First-principles data

* zinc-blende BP [F-43m], Cd substituting for B, 1 in 27: MVS (remark: doubtful) net spin moment of the cell 0.407 μB, largest spin moment on one atom 0.035 μB
* FeBiO4 [Cmmm], neutral Bi-on-Fe antisite, 24-atom cell, from the pure elements: r2SCAN formation energy 1.69 eV
* infinite-layer SrCuO₂ [#123]: r2SCAN-L density of states within about 0.4 eV of the Fermi level 0.187 states/eV per atom
* TiRu₅Al₄ [#123]: PBEsol density of states within about 0.2 eV of the Fermi level 0.721 states/eV per atom, shear modulus (Hill average) 108.8 GPa, Young's modulus (Hill average) 280.6 GPa, elastic constant C11 356.4 GPa, elastic constant C12 156.3 GPa, elastic constant C13 154.8 GPa
* Mg₅ZnO₆ [#146], Ag_{Mg} (site 3 of 3), 1 in 20: LDA calculated widest gap near the Fermi level 1.778 eV, calculated gap between filled and empty levels 0.227 eV
* AlAsSiS [#156], two-dimensional crystal, 2 layers: HSE06+D3 electron effective mass 0.67 m_e
* low-temperature orthorhombic lanthanum copper oxide, Sc_{La}, 1 in 8: HSE06 density of states within about 0.4 eV of the Fermi level 0.115 states/eV per atom
* ScHf₃Zn₈ [#156], neutral Sc_{Hf} (next to 3 Hf, 1 Sc and 12 Zn), 36-atom cell: PBEsol density of states within about 0.4 eV of the Fermi level 0.865 states/eV per atom
* Cd₈Se₃Te₅ [#8], Zn_{Cd} (site 5 of 5), 1 in 16: HSE06 substitution energy -0.04 eV
* KTiPSe₅ [#2], neutral Kᵢ, 32-atom cell, from the pure elements: WC (remark: doubtful: it includes the strain energy of another functional's geometry) formation energy -1.84 eV
* Ca₂RuH₆ [#225]: r2SCAN longitudinal speed of sound in a polycrystal 6.030 km/s, transverse speed of sound in a polycrystal 3.668 km/s, elastic Debye temperature 553.9 K
* Zn2CdS3 [Cmc21]: HSE06@PBE calculated band gap 2.84 eV
* Mo3ReS4Se4 [Pmm2]: r2SCAN+D3(BJ) density of states within about 0.4 eV of the Fermi level 0.221 states/eV per atom
* Nb8Fe [Fmmm]: HSEsol density of states within about 0.2 eV of the Fermi level 0.796 states/eV per atom
* Nb4Mo, (110) film, about 10 Å thick ({310} on the underlying cubic axes), with W for the outermost Nb: r2SCAN density of states within about 0.2 eV of the Fermi level 1.062 states/eV per atom
* SnSi2N4 [Pm], Ga substituting for Si (site 3 of 4), 1 in 8: r2SCAN lattice constant a 7.852 Å, lattice constant b 3.091 Å, lattice constant c 8.065 Å, mean distance from the doped site to its 4 nearest neighbours 1.877 Å, change in volume per atom 1.783 %
* lanthanum titanium trioxide [#2], neutral Laᵢ, 30-atom cell: r2SCAN largest shift of a host atom 0.359 Å
* NiHgF₆ [#148], neutral V_{Ni}, 32-atom cell: r2SCAN+rVV10 net spin moment of the cell 2 μB, largest spin moment on one atom 0.181 μB
* LaHBr2 [P63/mmc], sheet, 2 layers: r2SCAN+rVV10 ionization potential 7.45 eV
* AgHg₂InS₄ [#121]: PET-MAD-S 1.6 (machine-learned potential) elastic constant C44 17.59 GPa, Poisson's ratio (Hill average) 0.403, longitudinal speed of sound in a polycrystal 3.356 km/s, transverse speed of sound in a polycrystal 1.351 km/s, elastic Debye temperature 155.1 K
* Y₃CuAl₃Si₂ [#189]: HSE06 density of states within about 0.2 eV of the Fermi level 0.347 states/eV per atom
* cobaltous sulfate [#62]: AM05 (remark: not the ground state) largest spin moment on one atom 2.580 μB [experiment: ordered moment 3.84 μB (β, for Co, 4.2 K, neutron diffraction)]
* Sr₃Ga₄ [#71], (010) surface, 11.8 Å film: PBEsol density of states within about 0.2 eV of the Fermi level 0.762 states/eV per atom
* Cd2SiGePAs3 [P1]: rSCAN electron effective mass 0.07 m_e
* Au₄Al₃ [#139], (110) surface, 9.8 Å film: HSE06 work function 4.72 eV
* Mg₄La₄N₄SO₃ [#8]: r2SCAN (remark: doubtful) hole mass (harmonic mean over directions) 1.785 m_e
* ZrS2 [R-3m], sheet, 1 layer: LDA formation energy -1.66 eV/atom
* spinel cadmium aluminum oxide: PBEsol longitudinal speed of sound in a polycrystal 7.357 km/s, transverse speed of sound in a polycrystal 3.664 km/s, elastic Debye temperature 558.0 K
* Pt₂Te₃ [#166]: mBEEF density of states within about 0.4 eV of the Fermi level 0.304 states/eV per atom
* Sc₂PBi [#160], (112̄0) surface, 5.6 Å film: HSE06 (remark: doubtful: it includes the strain energy of another functional's geometry) surface energy 1.14 J/m2
* Ta₅NbAs₃P₃ [#156], neutral V_{As} (site 2 of 3), 36-atom cell: HSE12s density of states within about 0.4 eV of the Fermi level 0.216 states/eV per atom
* LaFe2C2 [Fddd], (010) surface, 6.4 Å film: r2SCAN density of states within about 0.2 eV of the Fermi level 0.636 states/eV per atom